Calculations on a Ga atom (with a share of the trapped electrons; neighbours O at 1.86, 1.91 and 1.96 Å; nearest metal Ga at 2.42 Å; 1.7 Å from the defect) at an O vacancy (charge 0; the missing O was bonded to 3 Ga; nearest metals Ga at 1.7 Å, Ga at 2.2 Å, Ga at 2.2 Å, Ga at 3.4 Å and Ga at 3.5 Å) in amorphous In-Ga oxide (In:Ga = 1:5) with DFT-r2SCAN (remark: not checked against measurements; a learned potential made the glass; includes a lasting rearrangement of the glass; with the core hole its sign may differ) yield an initial-state chemical shift of the Ga 1s binding energy from its mean in the defect-free film of 0.07 eV and an initial-state ΔBE(Ga 1s) vs. the same atom without the defect of 0.00 eV.
Calculations on a Ga atom (bonded to 4 O; 3.15 Å from the defect) at an O vacancy (charge 0; the missing O was bonded to 2 Ga and 1 Zn; nearest metals Ga at 1.4 Å, Ga at 1.7 Å, Zn at 2.3 Å, Ga at 3.1 Å and Ga at 3.1 Å) in a-GaZnO (Ga:Zn = 2:1) with DFT-r2SCAN (remark: not checked against measurements; a learned potential made the glass; with the core hole its sign may differ) yield an initial-state chemical shift of the Ga 1s binding energy from its mean in the defect-free film of 0.35 eV and an initial-state ΔBE(Ga 1s) vs. the same atom without the defect of 0.09 eV.
With DFT-r2SCAN, we obtain for a Ga atom (bonded to 5 O; 3.09 Å from the defect) at an O vacancy holding one H (charge -1; as H on metal; the missing O was bonded to 3 Ga; nearest metals Ga at 2.0 Å, Ga at 2.0 Å, Ga at 2.6 Å, In at 3.2 Å and Ga at 3.3 Å) in a-InGaO (In:Ga = 1:2) (remark: not checked against measurements; a learned potential made the glass; metals trap two of the electrons, and in HSE06 such forms are almost never as stable as charge +1; without the cell's charged background, about 0.2 eV higher per unit of positive charge; with the core hole its sign may differ) an initial-state chemical shift of the Ga 1s binding energy from its mean in the defect-free film of -0.42 eV and an initial-state ΔBE(Ga 1s) vs. the same atom without the defect of -0.15 eV.
With DFT-r2SCAN, we obtain for a Ga atom (bonded to 4 O; to 5 O without the defect; 1.96 Å from the defect) at an O vacancy holding one H (charge +1; as H on metal; the missing O was bonded to 3 Ga; nearest metals Ga at 1.6 Å, Ga at 2.0 Å, Ga at 3.0 Å, Ga at 3.1 Å and Zn at 3.3 Å) in amorphous Ga-Zn oxide (Ga:Zn = 5:1) (remark: not checked against measurements; a learned potential made the glass; includes a lasting rearrangement of the glass; without the cell's charged background, about 0.2 eV higher per unit of positive charge; with the core hole its sign may differ) an initial-state chemical shift of the Ga 1s binding energy from its mean in the defect-free film of 0.55 eV and an initial-state ΔBE(Ga 1s) vs. the same atom without the defect of 0.20 eV.
Calculations on a Ga atom (bonded to 4 O; 3.90 Å from the defect) at an O vacancy holding one H (charge +1; as H on metal; the missing O was bonded to 3 Ga; nearest metals Ga at 2.0 Å, Ga at 2.0 Å, Ga at 2.2 Å, Ga at 3.1 Å and Ga at 3.3 Å) in am-Ga₂O₃ with DFT-r2SCAN (remark: not checked against measurements; a learned potential made the glass; without the cell's charged background, about 0.2 eV higher per unit of positive charge; with the core hole its sign may differ) yield an initial-state chemical shift of the Ga 1s binding energy from its mean in the defect-free film of 0.41 eV and an initial-state ΔBE(Ga 1s) vs. the same atom without the defect of 0.47 eV.
Calculations on a Ga atom (with a share of the trapped electrons; neighbours O at 1.83, 1.83 and 1.96 Å; nearest metal In at 2.63 Å; 1.67 Å from the defect) at an O vacancy with one H 3.9 Å away (charge -1; as H on metal; the missing O was bonded to 1 In and 2 Ga; the metals nearest to the vacant site are In at 1.4 Å, Ga at 1.7 Å, Zn at 2.2 Å, Ga at 2.8 Å and Zn at 3.6 Å) in amorphous phase of In-Ga-Zn-O with 1:2:1 cation stoichiometry with DFT-r2SCAN (remark: not checked against measurements; a learned potential made the glass; metals trap two of the electrons, and in HSE06 such forms are almost never as stable as charge +1; without the cell's charged background, about 0.2 eV higher per unit of positive charge; with the core hole its sign may differ) yield an initial-state chemical shift of the Ga 1s binding energy from its mean in the defect-free film of -0.08 eV and an initial-state ΔBE(Ga 1s) vs. the same atom without the defect of -0.01 eV.
Calculations on a Ga atom (bonded to 4 O; 2.85 Å from the defect) at an O vacancy with one H 2.5 Å away (charge -1; as H on metal; the missing O was bonded to 3 In; the metals nearest to the vacant site are In at 1.6 Å, In at 1.9 Å, In at 2.2 Å, Ga at 3.2 Å and In at 3.5 Å) in amorphous In-Ga oxide (In:Ga = 1:1) with DFT-r2SCAN (remark: not checked against measurements; a learned potential made the glass; metals trap two of the electrons, and in HSE06 such forms are almost never as stable as charge +1; without the cell's charged background, about 0.2 eV higher per unit of positive charge; with the core hole its sign may differ) yield an initial-state chemical shift of the Ga 1s binding energy from its mean in the defect-free film of 0.10 eV and an initial-state ΔBE(Ga 1s) vs. the same atom without the defect of 0.04 eV.
With DFT-r2SCAN, we obtain for a Ga atom (bonded to 4 O; 3.59 Å from the defect) at interstitial H (charge +1; as a hydroxyl; nearest metals Zn at 2.3 Å, Zn at 2.4 Å, Zn at 2.4 Å, Zn at 2.6 Å and Ga at 3.6 Å) in a-GaZnO (Ga:Zn = 1:1) (remark: not checked against measurements; a learned potential made the glass; without the cell's charged background, about 0.2 eV higher per unit of positive charge; with the core hole its sign may differ) an initial-state chemical shift of the Ga 1s binding energy from its mean in the defect-free film of 0.34 eV and an initial-state ΔBE(Ga 1s) vs. the same atom without the defect of 0.02 eV.
With DFT-r2SCAN, we obtain for a Ga atom (bonded to 5 O; to 4 O without the defect; 4.00 Å from the defect) at interstitial H (charge -1; as H on metal; nearest metals Zn at 1.7 Å, Zn at 1.7 Å, Ga at 2.6 Å, Ga at 3.1 Å and In at 3.3 Å) in amorphous In-Ga-Zn oxide (In:Ga:Zn = 1:4:1) (remark: not checked against measurements; a learned potential made the glass; usually not the lowest form at this charge; without the cell's charged background, about 0.2 eV higher per unit of positive charge; with the core hole its sign may differ) an initial-state chemical shift of the Ga 1s binding energy from its mean in the defect-free film of 0.19 eV and an initial-state ΔBE(Ga 1s) vs. the same atom without the defect of -0.15 eV.
Calculations on a Ga atom (bonded to 4 O; 3.54 Å from the defect) at an O vacancy with one H 3.0 Å away (charge -1; as H on metal; the missing O was bonded to 2 Ga and 1 Zn; the metals nearest to the vacant site are Zn at 1.8 Å, In at 2.0 Å, In at 2.5 Å, Ga at 3.3 Å and Ga at 3.5 Å) in amorphous phase of In-Ga-Zn-O with 2:3:1 cation stoichiometry with DFT-r2SCAN (remark: not checked against measurements; a learned potential made the glass; metals trap two of the electrons, and in HSE06 such forms are almost never as stable as charge +1; includes a lasting rearrangement of the glass; without the cell's charged background, about 0.2 eV higher per unit of positive charge; with the core hole its sign may differ) yield an initial-state chemical shift of the Ga 1s binding energy from its mean in the defect-free film of -0.36 eV and an initial-state ΔBE(Ga 1s) vs. the same atom without the defect of 0.22 eV.
Calculations on a Ga atom (neighbours O at 1.88, 1.94, 1.98 and 2.04 Å; H at 1.67 Å; nearest metal In at 3.17 Å; 1.67 Å from the defect) at an O vacancy holding one H (charge -1; as H on metal; the missing O was bonded to 3 In and 1 Ga; nearest metals In at 1.9 Å, Ga at 2.1 Å, In at 2.1 Å, In at 2.6 Å and In at 3.3 Å) in a-InGaO (In:Ga = 2:1) with DFT-r2SCAN (remark: not checked against measurements; a learned potential made the glass; the structure isn't a minimum in HSE06; it may ionize in a larger cell; metals trap two of the electrons, and in HSE06 such forms are almost never as stable as charge +1; without the cell's charged background, about 0.2 eV higher per unit of positive charge; with the core hole its sign may differ) yield an initial-state chemical shift of the Ga 1s binding energy from its mean in the defect-free film of 0.20 eV and an initial-state ΔBE(Ga 1s) vs. the same atom without the defect of -0.06 eV.
Calculations on a Ga atom (bonded to 4 O; 3.36 Å from the defect) at interstitial H (charge +1; as a hydroxyl; nearest metals Zn at 2.5 Å, In at 2.7 Å, In at 2.8 Å, In at 2.8 Å and In at 3.4 Å) in amorphous phase of In-Ga-Zn-O with 10:1:1 cation stoichiometry with DFT-r2SCAN (remark: not checked against measurements; a learned potential made the glass; without the cell's charged background, about 0.2 eV higher per unit of positive charge; with the core hole its sign may differ) yield an initial-state chemical shift of the Ga 1s binding energy from its mean in the defect-free film of -0.14 eV and an initial-state ΔBE(Ga 1s) vs. the same atom without the defect of 0.14 eV.
With DFT-r2SCAN, we obtain for a Ga atom (neighbours O at 1.81, 1.88 and 1.92 Å; H at 1.53 Å; nearest metal Zn at 2.75 Å; 1.53 Å from the defect) at an O vacancy with two H 2.1 and 4.1 Å away (charge +2; as one H on metal and a hydroxyl; the missing O was bonded to 1 In and 2 Ga; the metals nearest to the vacant site are Ga at 2.4 Å, In at 2.5 Å, Ga at 2.6 Å, In at 3.2 Å and In at 3.3 Å) in amorphous phase of In-Ga-Zn-O with 3:2:1 cation stoichiometry (remark: not checked against measurements; a learned potential made the glass; without the cell's charged background, about 0.2 eV higher per unit of positive charge; with the core hole its sign may differ) an initial-state chemical shift of the Ga 1s binding energy from its mean in the defect-free film of 0.15 eV and an initial-state ΔBE(Ga 1s) vs. the same atom without the defect of -0.16 eV.
With DFT-r2SCAN, we obtain for a Ga atom (bonded to 4 O; 3.46 Å from the defect) at interstitial H (charge -1; as H on metal; nearest metals In at 1.8 Å, Ga at 1.9 Å, Ga at 2.7 Å, Ga at 3.2 Å and In at 3.2 Å) in amorphous phase of In-Ga-Zn-O with 2:1:1 cation stoichiometry (remark: not checked against measurements; a learned potential made the glass; the structure isn't a minimum in HSE06; usually not the lowest form at this charge; includes a lasting rearrangement of the glass; without the cell's charged background, about 0.2 eV higher per unit of positive charge; with the core hole its sign may differ) an initial-state chemical shift of the Ga 1s binding energy from its mean in the defect-free film of -0.42 eV and an initial-state ΔBE(Ga 1s) vs. the same atom without the defect of 0.05 eV.
Calculations on a Ga atom (bonded to 4 O; 3.97 Å from the defect) at an O vacancy (charge +2; the missing O was bonded to 1 Ga and 3 Zn; nearest metals Zn at 2.2 Å, Zn at 2.3 Å, Zn at 2.3 Å, Ga at 2.7 Å and Zn at 3.2 Å) in amorphous phase of In-Ga-Zn-O with 1:1:2 cation stoichiometry with DFT-r2SCAN (remark: not checked against measurements; a learned potential made the glass; without the cell's charged background, about 0.2 eV higher per unit of positive charge; with the core hole its sign may differ) yield an initial-state chemical shift of the Ga 1s binding energy from its mean in the defect-free film of 0.23 eV and an initial-state ΔBE(Ga 1s) vs. the same atom without the defect of 0.41 eV.